Relaxed structures from a DFT study of interstitial Cl near the interface of amorphous HfO2 on amorphous InGaZn4O7

They can include metastable forms and reference structures, such as a clean host or a free molecule. Learned potentials proposed many of the starting structures, and made any amorphous part.

A periodic cell (ClGa11Hf40In11O157Zn44, charge +2, net moment 1 μB), relaxed in r2SCAN:
264
Lattice="11 0 0 0 11 0 0 0 26.5684" pbc="T T T"
O 4.511 8.627 0.118
O 7.32 8.831 0.24
O 3.044 6.506 0.607
O 0.006 7.163 0.616
In 1.54 2.585 0.783
O 9.742 9.542 1.001
Zn 0.182 10.829 1.043
Zn 8.165 5.623 1.103
Zn 6.041 1.689 1.238
Cl 6.628 7.722 1.22
O 1.374 4.537 1.437
Zn 2.915 8.386 1.387
O 1.923 10 1.4
O 6.133 5.051 1.47
O 5.389 10.765 1.46
In 7.967 10.522 1.595
Zn 3.453 0.121 1.891
Zn 4.474 6.022 1.943
O 10.949 1.649 1.983
O 7.923 1.504 2.161
Zn 10.287 8.023 2.256
O 2.708 1.876 2.39
O 8.83 4.192 2.52
O 8.636 6.963 2.483
Ga 9.386 2.423 2.673
Zn 6.799 3.954 2.933
O 4.186 7.786 2.895
O 5.571 2.458 3.005
Zn 5.364 9.302 3.01
Zn 1.487 5.233 3.176
O 7.156 9.916 3.487
O 3.537 5.372 3.593
Zn 1.04 1.864 3.653
In 3.701 3.219 3.749
O 0.155 6.572 3.677
O 4.086 10.661 3.891
O 10.285 9.215 3.972
In 8.993 5.744 4.165
Zn 5.671 0.824 4.25
O 1.654 3.583 4.351
O 9.939 1.955 4.451
Zn 10.201 0.033 4.711
O 7.085 4.822 4.665
Ga 3.6 7.027 4.653
O 2.241 8.446 4.662
Ga 0.459 8.008 4.81
Zn 8.244 8.99 4.775
O 1.343 0.408 5.071
Ga 2.824 10.151 5.108
O 4.676 2.336 5.379
O 8.254 7.257 5.615
O 5.09 7.497 5.632
Zn 6.225 3.433 5.682
O 10.024 5.021 5.842
Zn 1.032 4.728 5.856
O 6.096 0.003 6.13
Zn 9.545 3.121 6.086
Zn 6.51 6.227 6.127
O 8.93 10.436 6.094
O 2.403 6.119 6.202
Ga 1.19 1.449 6.641
O 0.083 7.933 6.596
O 7.771 2.498 6.734
Zn 5.422 9.118 6.668
O 3.52 9.878 6.817
Ga 7.702 0.59 6.907
Zn 4.622 1.144 6.881
O 0.447 3.09 6.888
O 5.393 4.708 6.992
In 9.45 6.631 7.34
Zn 10.29 9.627 7.419
O 2.782 1.28 7.527
Zn 3.671 5.327 7.516
O 0.038 0.428 7.662
Zn 1.824 7.538 7.683
O 7.682 5.58 8
O 6.342 8.423 8.276
O 5.254 2.054 8.51
In 6.588 3.708 8.487
Ga 2.665 10.538 8.472
O 7.671 0.313 8.708
Zn 0.645 3.938 8.705
O 10.779 5.677 8.698
O 9.406 8.443 8.728
O 1.402 9.19 8.705
O 3.419 6.957 8.834
O 2.607 4.212 8.893
Zn 3.313 2.416 9.225
Ga 0.224 0.987 9.429
Zn 4.638 8.401 9.377
In 6.765 6.507 9.619
O 4.181 10.289 9.596
Zn 5.721 0.617 9.694
O 10.679 2.664 9.8
In 7.716 9.402 9.766
O 2.001 0.782 9.89
O 5.361 4.949 10.05
In 10.968 9.015 10.335
O 10.067 10.932 10.344
Zn 8.281 1.387 10.413
O 7.381 3.158 10.429
Ga 10.325 5.965 10.449
In 3.294 5.554 10.469
O 6.05 8.055 10.802
O 8.472 6.161 10.863
O 4.088 2.119 11.028
O 0.599 7.163 11
O 6.924 0.017 11.091
Zn 5.578 3.385 11.384
O 8.951 8.903 11.476
In 3.3 10.994 11.537
Zn 8.449 4.316 11.64
O 10.449 4.598 11.705
Zn 10.781 2.663 11.769
O 1.55 9.796 11.903
O 2.304 4.606 12.087
O 3.719 6.933 12.068
Zn 2.067 7.968 12.176
Zn 9.404 10.663 12.242
O 9.093 1.632 12.282
Zn 2.746 2.673 12.402
Zn 8.325 7.428 12.541
Ga 5.18 7.976 12.54
O 4.713 9.761 12.573
Zn 6.38 10.796 12.943
O 1.012 1.835 12.971
Zn 0.575 5.443 13.09
O 5.139 4.024 13.176
O 3.701 0.953 13.445
O 6.558 7.048 13.376
O 8.186 4.123 13.554
Zn 3.482 5.108 13.634
Zn 1.023 10.883 13.7
O 6.539 1.628 13.774
O 1.379 7.122 13.763
Ga 8.27 2.288 13.853
Zn 6.486 5.112 13.945
O 9.547 6.676 13.873
O 10.195 9.984 13.869
Zn 10.741 8.135 14.329
O 7.157 9.595 14.28
O 2.944 3.206 14.409
O 10.923 4.273 14.636
Zn 4.072 10.265 14.594
Hf 4.801 2.231 14.679
O 4.516 8.212 14.711
O 2.172 9.728 14.863
Hf 1.125 2.692 14.995
O 9.305 1.53 15.174
Hf 9.268 5.269 15.331
O 3.091 5.759 15.435
Hf 2.572 7.719 15.4
Hf 8.736 10.325 15.375
Hf 6.496 7.849 15.515
O 0.973 0.855 15.615
O 7.245 5.899 15.591
O 4.761 0.674 16.008
O 5.092 3.76 16.036
O 8.461 8.343 16.109
O 8.185 3.768 16.226
O 0.637 7.935 16.152
O 7.533 0.452 16.559
O 10.247 9.992 16.627
O 1.822 3.295 16.822
Hf 1.304 10.261 16.866
O 5.358 6.547 17.007
O 5.869 9.081 17.021
Hf 3.37 4.619 17.104
O 9.796 6.017 17.129
Hf 8.729 2.068 17.204
O 2.888 8.755 17.174
Hf 6.573 4.701 17.352
Hf 10.084 8.025 17.458
Hf 5.831 0.046 17.666
O 1.928 0.663 18.112
O 10.242 3.49 18.053
Hf 4.45 7.905 18.179
O 10.12 1.008 18.309
O 7.226 2.828 18.314
O 2.951 6.199 18.325
Hf 0.887 2.27 18.53
O 4.862 4.244 18.492
O 7.657 5.803 18.742
O 0.329 9.36 18.665
O 8.738 8.641 18.922
O 7.456 0.22 19.032
O 4.681 9.862 18.964
O 5.08 1.458 19.219
O 2.282 3.764 19.237
Hf 9.545 5.078 19.165
O 0.263 6.8 19.343
Hf 9.339 10.58 19.579
O 5.581 7.358 19.825
Hf 4.154 3.19 20.067
Hf 1.832 5.653 20.063
Hf 7.623 7.602 20.232
Hf 7.176 1.938 20.286
O 8.623 3.595 20.374
Hf 1.024 8.742 20.405
O 0.566 1.947 20.533
O 2.707 7.527 20.635
Hf 4.331 10.934 20.572
O 2.366 10.261 20.675
O 10.905 4.626 20.759
O 8.946 1.085 20.859
O 8.981 6.366 20.877
O 5.877 3.384 21.083
O 10.823 10.296 21.088
O 3.295 1.644 21.16
O 3.527 4.941 21.229
O 8.327 9.444 21.332
O 6.147 0.471 21.449
Hf 9.959 2.707 21.585
Hf 4.645 7.312 21.671
O 4.758 9.366 21.831
Hf 1.548 0.721 21.878
O 6.718 7.826 22.134
O 10.87 7.918 22.124
O 1.361 5.892 22.35
Hf 10.194 5.838 22.399
Hf 6.655 9.914 22.617
O 7.846 2.486 22.67
O 5.601 5.837 22.793
O 1.624 3.099 22.9
Hf 6.497 4.016 22.924
Hf 9.93 9.818 22.931
O 10.79 1.085 23.036
Hf 2.845 4.548 23.132
O 1.378 9.703 23.084
O 10.227 3.928 23.256
O 8.172 5.438 23.261
O 3.518 7.413 23.349
Hf 1.482 7.663 23.515
O 4.558 3.42 23.595
O 8.269 10.817 23.59
O 2.507 0.828 23.751
O 8.712 8.204 23.98
Hf 7.063 6.948 24.073
O 5.679 0.616 24.261
O 5.947 8.818 24.418
Hf 0.399 2.519 24.526
Hf 7.769 1.514 24.582
O 10.966 6.723 24.583
Hf 4.019 1.853 24.816
O 2.493 5.703 24.807
O 7.063 3.53 24.92
O 10.71 9.58 24.903
Zn 9.055 4.354 24.984
Hf 1.79 10.414 25.043
O 9.458 2.2 25.209
O 2.186 8.426 25.321
O 5.64 6.113 25.39
Hf 3.963 7.196 25.387
O 2.348 2.944 25.455
O 10.997 4.157 25.79
Hf 9.748 8.024 25.766
O 3.638 0.037 25.878
O 8.47 6.255 25.867
Hf 5.553 10.239 25.898
O 0.794 0.923 26.027
Zn 5.791 4.306 26.214
O 7.253 0.407 26.304
Hf 1.13 5.714 26.369
O 4.949 2.562 26.48

A periodic cell (ClGa11Hf40In11O157Zn44, charge +2, net moment 1 μB), relaxed in r2SCAN:
264
Lattice="11 0 0 0 11 0 0 0 26.5684" pbc="T T T"
Cl 7.482 7.758 0.147
O 4.452 8.647 0.117
O 3.096 6.486 0.645
O 0.1 7.174 0.611
In 1.425 2.562 0.831
O 6.792 9.101 0.849
O 9.738 9.521 0.946
Zn 0.201 10.784 1.061
Zn 5.998 1.728 1.305
Zn 8.357 5.676 1.284
O 6.303 5.324 1.354
Zn 2.933 8.367 1.438
O 1.921 9.968 1.404
O 1.404 4.519 1.526
O 5.205 10.924 1.468
In 8.088 10.605 1.623
O 10.852 1.593 2.004
Zn 4.612 6.056 1.959
Zn 3.352 0.092 2.102
Zn 10.235 7.978 2.241
O 7.806 1.494 2.38
O 2.601 1.849 2.454
O 5.361 3.039 2.529
O 8.881 4.171 2.596
O 8.626 7.006 2.677
Zn 5.504 9.221 2.662
Ga 9.334 2.403 2.774
Zn 6.785 4.202 2.904
O 4.299 7.791 2.868
Zn 1.603 5.224 3.257
O 3.602 5.397 3.607
O 7.122 9.964 3.55
Zn 1.007 1.883 3.707
In 3.743 3.179 3.734
O 0.228 6.491 3.734
O 10.303 9.182 3.955
O 4.094 10.573 3.952
In 9.102 5.743 4.229
Zn 5.872 0.333 4.364
O 10.002 1.928 4.507
O 1.767 3.543 4.457
Ga 3.676 7.024 4.626
O 2.271 8.384 4.56
O 7.169 4.832 4.692
Zn 8.278 8.902 4.727
Zn 10.257 10.98 4.747
Ga 0.491 7.969 4.791
O 1.348 0.332 5.08
O 5.063 2.085 5.059
Ga 2.83 10.059 5.14
Zn 6.4 3.352 5.604
O 8.3 7.243 5.691
O 5.122 7.409 5.696
Zn 1.089 4.732 5.918
O 10.082 4.982 5.921
Zn 6.562 6.159 6.148
O 8.948 10.389 6.088
Zn 9.617 3.082 6.16
O 2.453 6.126 6.23
O 6.09 10.859 6.341
Ga 1.246 1.4 6.632
O 0.147 7.943 6.588
Zn 4.732 1.281 6.788
O 7.836 2.424 6.758
Zn 5.405 9.005 6.752
O 0.521 3.041 6.924
O 5.384 4.532 6.912
O 3.376 9.555 6.865
Ga 7.75 0.517 6.953
O 2.901 1.169 7.402
In 9.493 6.621 7.373
Zn 10.329 9.591 7.408
Zn 3.732 5.315 7.494
Zn 2.023 7.679 7.563
O 0.085 0.391 7.661
O 7.648 5.564 7.981
O 6.379 8.37 8.353
O 5.277 2.033 8.505
In 6.601 3.691 8.472
Ga 2.705 10.497 8.453
Zn 0.671 3.915 8.729
O 10.717 5.595 8.745
O 9.443 8.425 8.743
O 7.74 0.287 8.754
O 3.499 6.938 8.841
O 1.439 9.167 8.765
O 2.637 4.178 8.876
Zn 3.347 2.387 9.202
Ga 0.25 0.963 9.422
Zn 4.662 8.385 9.454
In 6.757 6.491 9.628
O 4.215 10.276 9.591
Zn 5.763 0.576 9.659
O 2.053 0.805 9.813
O 10.69 2.633 9.811
In 7.746 9.37 9.796
O 5.362 4.921 10.034
In 10.99 8.979 10.328
Zn 8.297 1.381 10.42
O 7.388 3.145 10.427
In 3.296 5.536 10.447
O 10.125 10.906 10.368
Ga 10.312 5.943 10.481
O 8.456 6.148 10.882
O 6.062 8.025 10.866
O 4.095 2.11 11.026
O 0.596 7.133 11.033
O 6.934 0 11.098
Zn 5.586 3.369 11.37
In 3.323 0.004 11.515
O 8.967 8.881 11.495
Zn 8.436 4.302 11.651
O 10.434 4.578 11.736
Zn 10.787 2.651 11.77
O 1.583 9.805 11.901
O 2.297 4.595 12.068
O 3.716 6.898 12.095
Zn 2.078 7.969 12.171
Zn 9.42 10.651 12.233
O 9.099 1.622 12.283
Zn 2.756 2.675 12.4
Zn 8.296 7.414 12.549
Ga 5.164 7.965 12.578
O 4.701 9.757 12.579
Zn 6.378 10.781 12.934
O 1.021 1.841 12.98
Zn 0.585 5.442 13.085
O 5.142 4.013 13.161
O 3.695 0.964 13.438
O 6.54 7.027 13.412
O 8.181 4.117 13.569
Zn 3.501 5.14 13.582
Zn 1.03 10.89 13.685
O 6.539 1.614 13.767
Ga 8.266 2.281 13.841
O 1.365 7.134 13.758
O 9.525 6.68 13.889
O 10.198 9.992 13.871
Zn 6.478 5.09 13.974
Zn 10.726 8.14 14.309
O 7.147 9.579 14.274
O 2.955 3.225 14.421
O 10.933 4.284 14.649
Zn 4.058 10.271 14.582
Hf 4.805 2.234 14.661
O 4.499 8.216 14.706
O 2.159 9.741 14.867
Hf 1.138 2.707 14.993
O 9.291 1.527 15.171
Hf 9.272 5.271 15.341
O 3.101 5.775 15.392
Hf 2.549 7.728 15.392
Hf 8.721 10.329 15.36
Hf 6.486 7.84 15.513
O 0.962 0.875 15.619
O 7.247 5.899 15.615
O 4.747 0.679 15.997
O 5.121 3.772 16.011
O 0.613 7.936 16.144
O 8.439 8.352 16.119
O 8.187 3.774 16.236
O 7.517 0.452 16.55
O 10.228 10.005 16.612
O 1.821 3.318 16.837
Hf 1.282 10.278 16.86
Hf 3.382 4.633 17.048
O 5.333 6.534 17.001
O 5.838 9.077 17.004
O 9.782 6.022 17.146
Hf 8.723 2.065 17.186
O 2.858 8.762 17.173
Hf 6.568 4.703 17.353
Hf 10.061 8.034 17.442
Hf 5.81 0.04 17.645
O 1.903 0.68 18.11
O 10.222 3.5 18.071
Hf 4.418 7.905 18.161
O 10.099 1.016 18.313
O 7.21 2.816 18.298
O 2.92 6.179 18.282
Hf 0.871 2.289 18.534
O 4.84 4.228 18.473
O 0.286 9.382 18.648
O 7.642 5.809 18.764
O 8.727 8.639 18.933
O 4.663 9.859 18.944
O 7.432 0.2 19.021
O 5.049 1.461 19.198
Hf 9.521 5.074 19.192
O 2.247 3.743 19.29
O 0.256 6.826 19.359
Hf 9.32 10.585 19.57
O 5.594 7.392 19.788
Hf 1.824 5.644 20.049
Hf 4.136 3.195 20.06
Hf 7.153 1.931 20.239
Hf 7.619 7.611 20.235
O 8.584 3.595 20.384
Hf 1.001 8.715 20.358
O 0.539 1.963 20.547
O 2.727 7.56 20.546
Hf 4.291 10.936 20.538
O 2.331 10.256 20.577
O 10.883 4.635 20.767
O 8.912 1.083 20.855
O 8.95 6.37 20.938
O 5.87 3.35 21.074
O 3.578 5.036 21.135
O 10.812 10.29 21.084
O 3.26 1.629 21.171
O 6.106 0.492 21.425
O 8.315 9.453 21.352
Hf 9.921 2.703 21.613
Hf 4.61 7.336 21.587
Hf 1.498 0.662 21.812
O 4.674 9.399 21.853
O 6.652 7.919 22.12
O 10.883 7.936 22.105
O 1.387 5.943 22.285
Hf 10.222 5.836 22.435
O 5.653 5.824 22.606
O 7.887 2.482 22.72
Hf 6.556 10.002 22.674
Hf 6.523 3.997 22.898
Hf 9.849 9.743 22.871
O 10.785 1.149 22.995
O 1.518 9.711 23.033
O 1.787 3.31 23.062
Hf 3.009 4.758 23.116
O 10.295 3.935 23.264
O 8.145 5.368 23.34
O 3.525 7.244 23.309
O 4.595 3.458 23.544
Hf 1.503 7.692 23.48
O 8.26 10.761 23.645
O 2.325 0.954 23.744
Hf 7 6.971 23.917
O 8.767 8.06 23.904
O 5.712 0.578 24.21
Hf 0.553 2.489 24.489
O 0.029 6.642 24.52
O 5.944 8.851 24.453
Hf 7.801 1.479 24.63
Hf 3.979 1.856 24.66
O 10.753 9.483 24.795
O 6.97 3.42 24.94
O 2.556 5.659 24.889
Zn 9.204 4.284 25.04
Hf 1.787 10.408 25.018
O 9.483 2.275 25.188
O 5.621 6.072 25.208
O 2.205 8.409 25.267
Hf 3.971 7.214 25.427
O 2.502 2.8 25.642
O 3.626 0.046 25.723
Hf 9.866 7.917 25.698
O 0.201 4.038 25.841
O 0.747 0.866 26.006
O 8.747 5.976 25.97
Hf 5.494 10.262 25.967
O 5.157 2.609 26.277
Zn 5.912 4.426 26.257
O 7.242 0.476 26.37
Hf 1.23 5.67 26.454

A periodic cell (ClGa11Hf40In11O157Zn44, charge +3), relaxed in r2SCAN:
264
Lattice="11 0 0 0 11 0 0 0 26.5684" pbc="T T T"
O 4.454 8.636 0.112
Cl 7.471 7.753 0.153
O 3.077 6.475 0.641
O 0.079 7.159 0.605
In 1.438 2.542 0.838
O 6.781 9.088 0.872
O 9.735 9.514 0.941
Zn 0.206 10.768 1.062
Zn 8.363 5.657 1.25
Zn 5.948 1.737 1.326
O 6.281 5.269 1.331
Zn 2.935 8.359 1.434
O 1.922 9.959 1.435
O 1.382 4.503 1.51
O 5.216 10.918 1.479
In 8.082 10.606 1.612
Zn 4.6 6.04 1.943
O 10.859 1.58 2.009
Zn 3.358 0.081 2.114
Zn 10.221 7.969 2.239
O 7.801 1.501 2.345
O 2.619 1.847 2.461
O 5.389 3.03 2.61
O 8.883 4.168 2.581
O 8.614 6.978 2.652
Zn 5.516 9.204 2.675
Ga 9.332 2.395 2.761
Zn 6.809 4.213 2.904
O 4.307 7.774 2.861
Zn 1.585 5.219 3.239
O 3.587 5.392 3.596
O 7.126 9.97 3.558
Zn 1.003 1.873 3.706
O 0.218 6.492 3.725
In 3.728 3.188 3.759
O 10.293 9.174 3.953
O 4.098 10.558 3.958
In 9.104 5.742 4.222
Zn 5.867 0.325 4.374
O 9.986 1.922 4.501
O 1.747 3.543 4.451
Ga 3.675 7.018 4.618
O 2.27 8.375 4.559
O 7.176 4.826 4.699
Zn 8.274 8.907 4.738
Zn 10.249 10.976 4.736
Ga 0.488 7.966 4.787
O 1.344 0.326 5.078
O 5.051 2.078 5.07
Ga 2.825 10.051 5.139
Zn 6.395 3.346 5.6
O 8.299 7.241 5.687
O 5.12 7.402 5.695
Zn 1.081 4.729 5.917
O 10.078 4.98 5.918
Zn 6.562 6.153 6.147
O 8.947 10.39 6.092
Zn 9.61 3.079 6.151
O 2.45 6.116 6.231
O 6.084 10.859 6.355
Ga 1.241 1.393 6.631
O 0.146 7.94 6.586
Zn 5.403 8.998 6.749
Zn 4.728 1.279 6.801
O 7.828 2.423 6.764
O 0.513 3.033 6.923
O 5.38 4.522 6.914
O 3.374 9.548 6.866
Ga 7.75 0.517 6.953
O 2.895 1.165 7.405
In 9.491 6.614 7.368
Zn 10.323 9.583 7.401
Zn 3.726 5.304 7.493
Zn 2.021 7.671 7.557
O 0.095 0.374 7.666
O 7.641 5.563 7.982
O 6.378 8.369 8.36
Ga 2.701 10.491 8.448
O 5.264 2.031 8.526
In 6.6 3.687 8.474
Zn 0.663 3.908 8.726
O 10.714 5.593 8.746
O 9.444 8.42 8.746
O 7.74 0.284 8.757
O 3.499 6.929 8.842
O 1.452 9.151 8.777
O 2.63 4.172 8.884
Zn 3.34 2.382 9.21
Ga 0.248 0.956 9.422
Zn 4.655 8.381 9.447
Zn 5.777 0.554 9.637
In 6.749 6.49 9.628
O 4.213 10.274 9.595
O 2.053 0.802 9.816
O 10.68 2.623 9.808
In 7.754 9.365 9.797
O 5.36 4.919 10.044
In 10.991 8.968 10.321
Zn 8.298 1.379 10.423
O 7.382 3.139 10.432
In 3.295 5.535 10.447
O 10.13 10.896 10.374
Ga 10.306 5.939 10.479
O 8.449 6.148 10.884
O 6.048 8.028 10.871
O 4.075 2.115 11.058
O 0.586 7.127 11.05
O 6.933 10.994 11.094
Zn 5.586 3.37 11.377
In 3.315 0 11.5
O 8.966 8.88 11.505
Zn 8.431 4.299 11.648
O 10.429 4.571 11.733
Zn 10.776 2.645 11.765
O 1.588 9.8 11.914
O 2.296 4.596 12.072
O 3.713 6.896 12.112
Zn 2.067 7.959 12.184
Zn 9.436 10.645 12.239
O 9.095 1.611 12.289
Zn 2.744 2.679 12.402
Zn 8.296 7.407 12.548
Ga 5.166 7.963 12.578
O 4.714 9.773 12.595
Zn 6.411 10.785 12.932
O 1.016 1.835 12.971
Zn 0.575 5.44 13.082
O 5.143 4.017 13.172
O 6.539 7.037 13.425
O 3.656 0.932 13.461
O 8.18 4.115 13.568
Zn 3.501 5.145 13.586
Zn 1.044 10.88 13.683
O 6.531 1.619 13.765
Ga 8.265 2.28 13.846
O 1.364 7.123 13.776
O 9.529 6.67 13.884
O 10.206 9.989 13.887
Zn 6.483 5.096 13.971
Zn 10.719 8.133 14.305
O 7.151 9.586 14.284
O 2.954 3.2 14.388
O 10.931 4.272 14.644
Zn 4.071 10.257 14.563
Hf 4.811 2.247 14.679
O 4.497 8.235 14.712
O 2.175 9.729 14.864
Hf 1.127 2.691 14.987
O 9.3 1.529 15.172
Hf 9.273 5.261 15.334
O 3.102 5.763 15.403
Hf 2.552 7.717 15.407
Hf 8.725 10.333 15.366
Hf 6.505 7.842 15.525
O 0.966 0.854 15.607
O 7.254 5.896 15.617
O 4.749 0.663 15.976
O 5.106 3.758 16.026
O 0.61 7.975 16.143
O 8.462 8.348 16.114
O 8.185 3.766 16.23
O 7.511 0.465 16.536
O 10.219 10.019 16.651
O 1.827 3.307 16.812
Hf 1.292 10.273 16.867
O 5.338 6.548 16.993
O 5.855 9.084 17.01
Hf 3.374 4.638 17.086
O 9.801 6.009 17.139
Hf 8.714 2.066 17.191
O 2.864 8.768 17.175
Hf 6.575 4.711 17.359
Hf 10.077 8.016 17.469
Hf 5.814 0.048 17.648
O 1.921 0.683 18.1
O 10.221 3.482 18.08
Hf 4.431 7.913 18.167
O 10.123 1.007 18.297
O 7.217 2.835 18.305
O 2.927 6.207 18.288
Hf 0.89 2.295 18.532
O 4.852 4.249 18.481
O 7.649 5.816 18.75
O 0.299 9.38 18.659
O 8.721 8.645 18.918
O 4.671 9.869 18.946
O 7.449 0.223 19.004
O 5.059 1.472 19.192
O 2.264 3.774 19.244
Hf 9.525 5.087 19.195
O 0.252 6.827 19.333
Hf 9.326 10.573 19.568
O 5.596 7.396 19.795
Hf 4.145 3.21 20.066
Hf 1.817 5.659 20.062
Hf 7.621 7.63 20.243
Hf 7.158 1.947 20.251
O 8.593 3.62 20.384
Hf 1.016 8.74 20.38
O 0.559 1.977 20.535
Hf 4.302 10.951 20.539
O 2.723 7.565 20.567
O 2.341 10.278 20.582
O 8.939 1.112 20.814
O 10.891 4.643 20.77
O 8.973 6.393 20.906
O 5.872 3.367 21.074
O 3.566 5.021 21.145
O 10.816 10.309 21.081
O 3.271 1.649 21.161
O 8.321 9.47 21.333
O 6.122 0.497 21.416
Hf 9.942 2.723 21.607
Hf 4.619 7.352 21.603
Hf 1.517 0.69 21.829
O 4.682 9.411 21.855
O 6.666 7.929 22.128
O 10.885 7.948 22.103
O 1.387 5.945 22.289
Hf 10.204 5.857 22.442
O 5.661 5.84 22.606
O 7.881 2.473 22.672
Hf 6.566 10.009 22.677
Hf 6.543 4.024 22.893
Hf 9.868 9.77 22.879
O 10.79 1.153 22.984
O 1.743 3.303 23.014
O 1.516 9.721 23.023
Hf 2.991 4.738 23.118
O 10.267 3.94 23.271
O 8.166 5.429 23.264
O 3.531 7.245 23.317
Hf 1.507 7.693 23.482
O 4.61 3.473 23.578
O 8.271 10.796 23.614
O 2.342 0.973 23.754
Hf 7.01 6.984 23.943
O 8.762 8.102 23.913
O 5.72 0.588 24.208
Hf 0.54 2.495 24.492
O 0.016 6.662 24.511
O 5.958 8.862 24.451
Hf 7.768 1.482 24.629
Hf 4.013 1.892 24.756
O 10.761 9.506 24.797
O 7.117 3.512 24.902
O 2.523 5.666 24.873
Zn 9.14 4.245 25.047
Hf 1.802 10.421 25.006
O 9.496 2.224 25.176
O 5.618 6.057 25.213
O 2.212 8.42 25.261
Hf 3.963 7.194 25.433
O 2.43 2.854 25.605
O 3.63 0.05 25.742
Hf 9.861 7.942 25.696
O 0.12 4.054 25.831
O 8.714 5.998 25.929
O 0.76 0.867 26.019
Hf 5.497 10.256 25.971
Zn 5.903 4.347 26.216
O 7.263 0.434 26.34
O 5.123 2.565 26.326
Hf 1.198 5.657 26.44
